Calculated properties

r2SCAN run on amorphous InGaZnO4 of low density (5.24 g/cm³), In atom (bonded to 6 O at 2.07 to 2.39 Å), defect-free, quenched sample 6 (remark: such values missed their lab check, which had only other elements; a learned potential made the glass) finished: C_Q (e²qQ/h) of ¹¹⁵In = 220 MHz, electric field gradient asymmetry parameter = 0.75